When the etch step (*CH2)SiF3 + HF(g) → *CH3 + SiF4(g) (HF breaking the last Si-C back bond) on (101) surface of α-cristobalite SiO₂ with a single-silanol density of 4.9 nm⁻² (1.63 nm² cell) is calculated with HSE06-D3(BJ)//r²SCAN+rVV10 with a ωB97M-V cluster correction (remark: not checked against measurements), the binding energy of the reactant to the surface (negative if bound) is -0.58 eV, the energy of the separated products relative to the separated reactants is -1.00 eV, the reaction energy before product desorption (relative to isolated reactants) is -1.21 eV and the E_des of the gaseous product is 0.21 eV.

When the etch step HF(g) → F (on 1 Si) + H (on 1 N), with the surface's N-Si parted (HF splitting its H-F bond, starting over Si and N) on clean β-Si₃N₄(101̄0) surface (1.32 nm² cell) is calculated with RPBE//r²SCAN+rVV10 (remark: not checked against measurements), the binding energy of the reactant to the surface (negative if bound) is -0.31 eV and the energy of the product state with respect to the non-interacting reactants is -2.26 eV.

We ran rev-vdW-DF2//r²SCAN+rVV10 on the reaction Si2H6(g) + Cl* → SiH3* + SiH3Cl(g) (exchange with a surface group; the two bonds swap partners) at a surface Ge atom on Cl-passivated Ge(110) (1.36 nm² cell) (remark: not checked against measurements; includes the strain of a crowded layer) and found that its binding energy before reaction (negative if bound) is -0.37 eV and its overall reaction energy, from separated reactants to separated products is -0.93 eV.

When the etch step (*Si)2(*SiBr)SiBr + NH3(g) → (*Si)2(*SiBr)Si(NH2) + HBr(g) (NH3 replacing Br) on Si(100)-(2×1), with one Br on each dimer atom (1.18 nm² cell) is calculated with HSE06-D3(BJ)//r²SCAN+rVV10 (remark: not checked against measurements), the binding energy of the reactant to the surface (negative if bound) is -0.17 eV, the energy of the separated products relative to the separated reactants is 0.51 eV, the reaction energy before product desorption (relative to isolated reactants) is 0.28 eV and the E_des of the gaseous product is 0.23 eV.